Calculated properties

Crystal & Space group & System & Functional & Remark & Result \\
\hline
HfGe2SiO8 & No. 12 & Sb-for-Ge substitution, 1/4 substitution & PET-MAD-S 1.6 (machine-learned potential) & - & substitutional energy 2.21 eV \\
Hf2TiN2 & No. 12 & (001) slab, 16.9 Å thick & DFT (PBEsol) & - & surface energy γ 2.48 J m-2 \\
Co5CuGa4 & P4/mmm & - & MACE-MPA-0 (machine-learned potential) & - & elastic stiffness c44 112.4 GPa; Poisson's ratio (Voigt–Reuss–Hill average) 0.318; longitudinal wave velocity of the polycrystalline aggregate 5.590 km s⁻¹; polycrystalline transverse sound velocity 2.888 km s⁻¹; θD from the mean sound velocity 421.9 K \\
Zn3SSeTe & No. 44 & (100) slab, 6.0 Å thick & DFT (PBEsol) & - & conduction band minimum below the vacuum level 3.77 eV \\
MgGa & No. 63 & (110) slab, 11.0 Å thick & optB86b-vdW & doubtful: it includes the strain energy of another functional's geometry & surface energy γ 0.86 J m-2 \\
K3Au3As2 & No. 166 & - & r2SCAN meta-GGA & - & electron effective mass m* 0.27 m₀ \\
BaFeO3 & No. 221 & Eu-for-Ba substitution, 1/7 substitution & DFT (PBEsol) & - & substitutional energy -1.26 eV \\
HfNb2Mo & No. 216 & Zr-for-Hf substitution, 1/8 substitution & HSE06 hybrid DFT & doubtful: it includes the strain energy of another functional's geometry & substitutional energy -0.04 eV \\